| Formula | Symmetry | Functional | Modulus of rigidity (G) [GPa] | Elastic modulus [GPa] | expt. |
|---|---|---|---|---|---|
| Sc4GeN3 | P63/mmc | r2SCAN | 120 | 289 | - |
| Hf3Co4Be7Si | Fm-3m | r2SCAN | 95 | 238 | - |
| zirconium aluminum silicide Zr3Al2Si | Pnma | r2SCAN | 76 | 189 | - |
| Sb2SiO5 | P21/c | r2SCAN | 7 | 17 | - |
| Rh2O3(II)-type Fe2O3 | - | r²SCAN+U | 96 | 250 | Fe2O3 (hematite, R-3c): Young's modulus = 275 GPa; Fe2O3 (α-alumina structure, R-3c): shear modulus = 88.2 GPa (single crystal, 300 K, dislocation shear modulus from single-crystal stiffnesses, not isotropic average) |
| hexagonal Gd2O3 | P-3m1 | r2SCAN | 50 | 135 | Gd2O3 (monoclinic, C2/m): shear modulus = 58 GPa (polycrystal, 293 K, zero porosity, read from graph); Gd2O3 (phase not stated): Young's modulus = 124 GPa (ceramic, containing about 2% Tb, sintered at 1500 C) |
| Ce-Ni-Ga compound CeNiGa | Pnma | r2SCAN | 31 | 80 | - |
| Lu-Ru-Al compound Lu2RuAl | Fm-3m | r2SCAN | 42.9 | 113 | - |
| Co2Ni | P-3m1 | r2SCAN | 107 | 276 | - |
| manganese silicide MnSi2 | I4/mmm | r2SCAN | 140 | 331 | - |
| SbC2N2F5 | Cmcm | r²SCAN+rVV10 | 7 | 18 | - |
| GaAlP2 | P-4m2 | r2SCAN | 54 | 136 | - |
| Pd2PtSi | Pnma | r2SCAN | 50 | 138 | - |
| barium nickel arsenide BaNi3As2 | C2/m | r2SCAN | 25 | 68 | - |
| Ti-Rh-Be compound TiRh6Be5 | Cmmm | r2SCAN | 106 | 275 | - |
| MnTi7O16 | Pmm2 | r2SCAN | 65 | 176 | - |